Calculated properties

Crystal & Theory & Interface separation energy [J m-2] & Shortest interatomic distance across the interface [Å] & Interface dipole barrier [eV] \\
\hline
KNdS2 (10-14) (R-3m)/AlF3 (11-20) (R-3c) stack & r²SCAN+rVV10 & 0.74 & 2.34 & -2.60 \\
SrY2O4 (100) (Pnma)/MgF2 (110) (P42/mnm) stack & r²SCAN+rVV10 & 0.51 & 1.95 & -1.45 \\